First-principles data

We ran r2SCAN on Li3OsH7 (Cm) and found that its electron mass (along b) is 0.76 m_e, its electron mass (at 5° from [10−1]) is 3.3 m_e and its electron mass (at 18° from [101]) is 4.8 m_e. We ran r2SCAN+rVV10 on AgKSeCl$_6$ (P312) and found that its electron mass (in the ab plane) is 3.6 m_e and its electron mass (along c) is 1.7 m_e. When MoCrSr$_2$O$_6$ (C2/m) is calculated with r2SCAN+U, the electron mass (at 10° from the normal to the bc plane) is 2.8 m_e, the electron mass (at 10° from c) is 3.6 m_e and the electron mass (along b) is 3.8 m_e. When CdBa$_2$AsP (Cmc2$_1$) is calculated with r2SCAN+rVV10, the electron mass (along b) is 0.20 m_e, the electron mass (along c) is 0.22 m_e and the electron mass (along a) is 0.29 m_e. We ran r2SCAN+rVV10 on C$_4$H$_9$FNO$_3$P (P2$_1$2$_1$2$_1$) and found that its electron mass (along c) is 0.96 m_e, its electron mass (along b) is 1.1 m_e and its electron mass (along a) is 1.1 m_e. We ran r2SCAN+U on FeAlB$_2$O$_6$ (R-3) and found that its electron mass (in the ab plane) is 22 m_e. We ran r2SCAN+U on VCr$_2$Li$_3$O$_6$ (C2/m) and found that its electron mass (along b) is 12 m_e. We ran r2SCAN+rVV10 on Rb$_5$GeP$_3$ (Pnma) and found that its electron mass (along b) is 0.94 m_e, its electron mass (along a) is 0.94 m_e and its electron mass (along c) is 2.1 m_e.